Computed values

Q: What does r2SCAN give for hexagonal SbSi3Zr5 (P6_3/mcm, no. 193)?
A: The g(EF) is 0.34 per eV per atom.

Q: What does r2SCAN give for rhombohedral Al5Ba6N (R-3c, no. 167)?
A: The g(EF) is 0.53 per eV per atom.

Q: What does r2SCAN give for Ca2AuGe2Si (Fmmm)?
A: The g(EF) is 0.14 per eV per atom.

Task: estimate the r²SCAN+rVV10 result for monoclinic CrInTe3 (P2_1/m, no. 11).
Answer: g(EF) 0.16 per eV per atom

Task: estimate the r2SCAN result for NiPdGa (Cm).
Answer: g(EF) 0.38 per eV per atom

Q: What does r2SCAN give for tetragonal AlMgPd2 (P4/mmm, no. 123)?
A: The g(EF) is 0.35 per eV per atom.

Task: estimate the r2SCAN result for orthorhombic Dy3Ga5 (Pnma, no. 62).
Answer: g(EF) 0.46 per eV per atom

Task: estimate the r2SCAN result for LaRuPd2Al4 (R-3m).
Answer: g(EF) 0.45 per eV per atom

Q: What does r2SCAN give for skutterudite EuGe12Pt4?
A: The g(EF) is 0.53 per eV per atom.

Q: What does r²SCAN+U give for monoclinic BaNbO8V2 (C2/m, no. 12)?
A: The g(EF) is 0.15 per eV per atom.

Task: estimate the r2SCAN result for monoclinic C3Hf2Mo2 (C2/m, no. 12).
Answer: g(EF) 0.39 per eV per atom

Q: What does r2SCAN give for orthorhombic Ga2Ge3La3 (Cmcm, no. 63)?
A: The g(EF) is 0.31 per eV per atom.

Task: estimate the r2SCAN result for Ca3RhN3 (Cmcm).
Answer: g(EF) 0.39 per eV per atom

Task: estimate the r2SCAN result for TiTcBe4 (F-43m).
Answer: g(EF) 0.61 per eV per atom

Q: What does r2SCAN give for monoclinic Au6Hf2Pd (C2/m, no. 12)?
A: The g(EF) is 0.37 per eV per atom.

Task: estimate the r2SCAN result for V2FePt6 (P-62m).
Answer: g(EF) 0.63 per eV per atom

Task: estimate the r2SCAN result for triclinic MnRh9Ru2 (P-1, no. 2).
Answer: g(EF) 1.11 per eV per atom

Q: What does r2SCAN give for Sr4InO5 (I4)?
A: The g(EF) is 0.14 per eV per atom.

Task: estimate the r2SCAN result for orthorhombic Ba4P5Pt5 (Cmcm, no. 63).
Answer: g(EF) 0.36 per eV per atom

Task: estimate the r2SCAN result for Co2Ni8Zn (C2/m).
Answer: g(EF) 0.82 per eV per atom

Q: What does r²SCAN+rVV10 give for YbPdBi (F-43m)?
A: The g(EF) is 2.07 per eV per atom.

Q: What does r2SCAN give for orthorhombic Al3Cu2HfIrZr2 (Amm2, no. 38)?
A: The g(EF) is 0.70 per eV per atom.

Q: What does r²SCAN+rVV10 give for monoclinic AuSe2Te3Y6 (C2/m, no. 12)?
A: The g(EF) is 0.30 per eV per atom.

Q: What does r2SCAN give for tetragonal MgNi3Sn4Sr2 (P-4m2, no. 115)?
A: The g(EF) is 0.51 per eV per atom.

Q: What does r2SCAN give for orthorhombic Nb14PtTa (Cmmm, no. 65)?
A: The g(EF) is 1.04 per eV per atom.

Q: What does r²SCAN+rVV10 give for rhombohedral CePu3Rb3S8 (R-3m, no. 166)?
A: The g(EF) is 0.88 per eV per atom.

Q: What does r2SCAN give for monoclinic Ag2O8Rh3 (C2/m, no. 12)?
A: The g(EF) is 0.56 per eV per atom.

Q: What does r²SCAN+rVV10 give for Na3PaU2Te6 (C2/m)?
A: The g(EF) is 0.27 per eV per atom.

Task: estimate the r2SCAN result for monoclinic FeNi5 (C2/m, no. 12).
Answer: g(EF) 0.80 per eV per atom

Q: What does r2SCAN give for orthorhombic GeN2Sr2 (Cmce, no. 64)?
A: The g(EF) is 0.047 per eV per atom.

Q: What does r2SCAN give for monoclinic As4HfNi3PdZr2 (Pm, no. 6)?
A: The g(EF) is 0.15 per eV per atom.

Task: estimate the r2SCAN result for Sc6RuRh (I4/mmm).
Answer: g(EF) 0.57 per eV per atom